Calculated properties

Within r2SCAN+U, the (0001) NiAsO3 surface (space group P-31m, #162) is found to have a work function of 5.9 eV.
Within r²SCAN, the (210) Ru2Si surface (space group Pnma, #62) is found to have a work function of 4.9 eV.